1. Hf3Co2In3 (space group P-62m), (11-20) surface: r²SCAN E_surf 1.70 J m⁻²
2. trigonal ordered Mg0.2Zn0.8Te (01-11) surface (space group P3m1, No. 156): r2SCAN+rVV10 E_surf 0.46 J m⁻²
3. orthorhombic SnScCuS3 (110) surface (space group Cmc2_1, No. 36): r²SCAN E_surf 0.46 J m⁻²
4. monoclinic CsH2PO3 (cesium dihydrogen phosphite) (space group P2_1/c, No. 14), (010) facet: r²SCAN E_surf 0.15 J m⁻²
5. rhombohedral Th3CeO8 (10-14) surface (space group R-3m, No. 166): r²SCAN E_surf 0.93 J m⁻²
6. CaNbO3 (space group Pnma), (012) surface: GGA-PBEsol (remark: perhaps lowered by a distortion) E_surf 1.27 J m⁻²
7. tetragonal RhMn8 (411) surface (space group I4/mmm, No. 139): r²SCAN E_surf 1.94 J m⁻²
8. monoclinic YScO4 (11-1) surface (space group Cm, No. 8): r²SCAN E_surf 0.91 J m⁻²
9. orthorhombic PdTa2 (113) surface (space group Fmmm, No. 69): r²SCAN E_surf 2.39 J m⁻²
10. monoclinic Au4HfLi (001) surface (space group C2/m, No. 12): r²SCAN E_surf 0.93 J m⁻²
11. orthorhombic Bi5Th4Ca (010) surface (space group Immm, No. 71): r²SCAN E_surf 0.59 J m⁻²
12. ThRu2Al10 (space group Cmcm), (010) surface: r²SCAN E_surf 1.50 J m⁻²